Simulation summary

formula; symmetry; case; method; remark; result
D019 MoIr₃; -; Fe at the Mo position (Fe_Mo), 1-in-6 replacement; GGA-PBEsol; -; "density of electronic states g(E) within roughly 0.4 eV on either side of the Fermi level 0.599 states/eV per atom; electron spin polarization in an energy window around EF 3.00 %; total magnetization of the cell 4.162 μ_B; maximum local spin moment 3.005 μ_B"
Ag₂TlBiCl₆; R3; neutral Ag vacancy (V_Ag) (site 1 of 2), 30-atom supercell; optB88-vdW; doubtful; "total magnetization of the cell 0.393 μ_B; maximum local spin moment 0.080 μ_B"
CdBiSb; P3m1; -; MS-PBEl; -; density of electronic states g(E) within roughly 0.2 eV on either side of the Fermi level 0.446 states/eV per atom
NbMnAs; P-62m; (10-10) surface, 5.6 Å film; GGA-PBEsol; not the ground state; specific surface energy 2.19 J m⁻²